DFT results

compound	symmetry	case	theory	lattice constant a [Å]	lattice constant c [Å]	mean distance from the doped site to its 8 nearest neighbours [Å]	change in volume per atom [%]
Al4Ni2PtRu	P4/mmm, #123	Au atom occupying a Ni lattice site (site 1 of 2), substitution level 1/8	r2SCAN	4.181	5.940	2.602	2.178